Simulation summary

compound	space group	case	functional	remark	result	experiment
BiSF	P2$_{1}$/m, monoclinic	-	r2SCAN+rVV10	-	E$_{f}$ -1.43 eV atom⁻¹	-
VTl$_{3}$Se$_{4}$	I$\bar{4}$3m, cubic	-	r2SCAN+rVV10	-	E$_{f}$ -0.63 eV atom⁻¹	-
PbBaTlF$_{5}$	Ama2, orthorhombic	-	r²SCAN	-	total magnetic moment per atom 0.00 μ_B/atom	-
CdIBr	P$\bar{3}$m1, trigonal	-	r2SCAN+rVV10	-	ρ$_{calc}$ 5.48 g/cm3; formation energy with respect to competing phases 16 meV atom⁻¹; cohesive energy (E$_{coh}$) 2.28 eV atom⁻¹	-
LiSbTeO$_{6}$	R3, rhombohedral	(11$\bar{2}$6) slab	band alignment in G0W0 (on r2SCAN's bands)	-	G0W0 ionization potential 9.07 eV; one-shot GW electron affinity at the most stable facet 5.19 eV	-
SnTi$_{2}$PbO$_{6}$	C2/m, monoclinic	-	r2SCAN+rVV10	-	atomic volume 14.2 Å³ per atom	-
CaCrO4	I41/a	-	r²SCAN	-	ρ$_{calc}$ 3.51 g/cm3; formation energy with respect to competing phases 27 meV atom⁻¹; cohesive energy (E$_{coh}$) 5.32 eV atom⁻¹	CaCrO4 (I41/amd): density 3.22 g/cm³ (293 K)
MoS2: monolayer MoS2 with 1 Mo, 1 N and 2 O added, and 2 S removed, structure 503f42	-	-	our DFT code (PBEsol)	-	E − E$_{start}$ -0.99 eV	-
GaSb, doped with 10^19.65 cm⁻³ Zn and 10^17.55 cm⁻³ Te, grown at 600 °C with anion share 1 and 10^−1 bar of hydrogen, annealed at 400 °C	-	-	VASP (PBEsol with hybrid band edges)	in holes, at the solubility limit	log10 doping limit (cm⁻³) 20.41	-
LuLa$_{3}$	Pm$\bar{3}$m, cubic	-	PBE	-	E$_{f}$ 0.01 eV atom⁻¹	-
Si: the Si(001) surface with 1 C, 2 Cl and 1 Si added, structure c1d6f5	-	-	r²SCAN	-	E − E$_{start}$ -0.42 eV	-
Cs2LiIr3Ga4	I4/mmm	-	PBE	-	total magnetic moment per atom 0.00 μ_B/atom	-